Simulation summary

According to DFT-PBEsol, Mg3ZnF8 [Imm2, orthorhombic] has an enthalpy of formation of -3.3 eV per atom.